Calculated properties

ordered CaCu2Ge0.5Si1.5 (P-4m2) by r2SCAN -> ρλ figure of merit along the worst transport axis 15.2 ×10⁻¹⁶ Ω m²
AsLa8P3Te4 (R-3m) by r2SCAN+rVV10 -> ρλ figure of merit along the worst transport axis 38.6 ×10⁻¹⁶ Ω m²
AgBiO6Te (P-31c) by r2SCAN -> ρλ figure of merit along the worst transport axis 175 ×10⁻¹⁶ Ω m²
BiZn5 (P6/mmm) by r2SCAN -> ρλ figure of merit along the worst transport axis 11.3 ×10⁻¹⁶ Ω m²